DFT results

Compound	System	Method	Remark	Result
hydroxylated α-cristobalite SiO2(101) with 4.9 single silanols per nm²	reaction O-H* + Sb(OEt)3 → O-Sb(OEt)2* + EtOH (first ligand exchange), in-plane supercell area 1.63 nm²	HSE06-D3(BJ)//r²SCAN+rVV10	not checked against measurements	E_ads before reaction (negative = bound) -1.34 eV; energy of the separated products relative to the separated reactants -0.88 eV; ΔE_rxn from the separated reactants to the separated products, at the most favourable site found -1.11 eV; energy change from separated reactants to products still adsorbed on the surface -1.69 eV; desorption energy of the gaseous product 0.80 eV
the gas-phase silylation WBr5 + SiH4 → W(SiH3)Br4 + HBr	-	ωB97M-V//ωB97X-D3(BJ)	not checked against measurements; a structure keeps a stray imaginary mode; strong spin-orbit coupling is left out	enthalpic barrier at 298 K from infinitely separated reactants along the doublet reaction path 93.2 kJ/mol
Si	Si vacancy, spin magnetic moments of 1 and 0 μB in charge states +1 and 0, respectively	DFT-r2SCAN	the spin is unsure; a lower electronic state was found; may be wrong, to judge by measurements; from an extrapolated curve; such values missed their lab check	E(q = +1, Req of q = 0) − E(q = +1, Req of q = +1) 0.26 eV; Huang–Rhys factor S for relaxation in charge state +1 from the geometry of charge state 0 21
zinc blende Al0.67Sc0.33N with Y on 12.5% of the cation sites	stress-free, one quasi-random Al26Sc16Y6N48 cell	HSE06 on r²SCAN+rVV10 geometries	not checked against measurements	relative energy with respect to the wurtzite phase 152.1 meV per formula unit